Simulation summary

Q: What does r2SCAN+rVV10 give for Hf0.5Zr0.5O2 + 12.5 at.% Fe (cation basis), orthorhombic Pbca, antipolar, with 3.12% of O sites empty to balance the dopant charge (stress-free, Hf14Zr14Fe4O62 SQS supercell, one configuration)?
A: The effective number of nearest neighbors of Fe is 5.4, the average bond distance of Fe to its bonded neighbors is 2.036 Å, the effective number of nearest neighbors of Hf is 6.6, the average bond distance of Hf to its bonded neighbors is 2.118 Å, the effective number of nearest neighbors of Zr is 6.7 and the average bond distance of Zr to its bonded neighbors is 2.144 Å.

Q: What does optB86b-vdW on r2SCAN geometries give for W diffusion by exchange with a vacancy in MoN [Pnma, orthorhombic] (replacing molybdenum, paired with a molybdenum vacancy, with b < c < a) (remark: not checked against measurements; the perfect host can distort, which makes this less sure)?
A: The Eb(solute–vacancy), with Eb > 0 for attraction is 0.15 eV.

Task: estimate the PBE0-D3(BJ) result for the gas-phase reaction HfH(OMe)3 → HfH(OMe)2 + OMe.
Answer: r(Hf-O), leaving ligand, reactant geometry 1.904 Å, total bond order to the leaving ligand (Wiberg-Mayer analysis) 1.02, relaxed force constant of the breaking bond 418 N/m, QTAIM charge of the leaving ligand in the reactant -0.66 e and electronic bond dissociation energy without fragment relaxation 532 kJ/mol

Q: What does r2SCAN meta-GGA give for regular aluminum-oxygen bond near the interface of amorphous Al2O3 on amorphous InGa3Zn2O8 (0.8 Å into the amorphous Al2O3 from interface 2, total charge 0, reaction: Al-O + H2 → Al-H + H-O) (remark: one path at one site in one model; only H's modes are counted, with one too many at the saddle; not checked against measurements)?
A: The ZPE correction to the forward barrier (H) is -0.034 eV, the zero-point energy correction to the forward activation energy, with deuterium is -0.024 eV, the ZPVE correction to the reverse reaction barrier with H is -0.067 eV, the zero-point vibrational energy correction to the reverse activation barrier, deuterium isotope is -0.048 eV, the change in reaction energy due to zero-point energy, for hydrogen is 0.033 eV and the zero-point energy correction to the reaction energy, with deuterium is 0.024 eV.

Q: What does HSE06 hybrid DFT give for Hf2PbC [P63/mmc, hexagonal] (crystal structure from r2SCAN)?
A: The average Fermi velocity is 8.65 ×10⁵ m/s.

Task: estimate the ωB97M-V/SMD//B3LYP-D4 result for the aqueous cleavage of the Si-O bond of Si(OH)2-O in the ring Si(OH)2O(SiH2O)4 (a cluster model of SiO2) by HF2⁻ (extra explicit waters: 3, etchant: 1 M, mechanism: associative) (remark: this method missed its lab check).
Answer: electronic energy of the product complex relative to the isolated reactants -60.5 kJ/mol

Task: estimate the LAK + Boltzmann transport with a constant mean free path result for TaRhTe4 [Pmn21, orthorhombic] (r²SCAN geometry, a < b < c setting) (remark: the same calculation in r2SCAN missed its lab check; without dispersion, so weakly bound layers or chains may lie too far apart; its Fermi surface is small, so slight doping could change this greatly; so anisotropic that a polycrystal's value can lie far from the mean).
Answer: apparent carrier conc. n_Hall at 295 K (from magnitude of avg. RH) 0.0463 ×10²² cm⁻³ and μH/λ at 295 K (mean free path λ in nm) 6.09 cm² V⁻¹ s⁻¹

Task: estimate the r2SCAN+rVV10 result for a Cl atom (bonded to Ta; Cl-Ta 2.32 Å) of intact adsorbed TaCl5 on clean amorphous InGaZnO4 (at a coverage of 0.86/nm²) (remark: one small patch, and a learned potential made the glass; partly dissociated, with a bond stretched by over 18%; a bond of the surface opens).
Answer: Δz above the uppermost heavy atom of the adsorbate-free surface 3.2 Å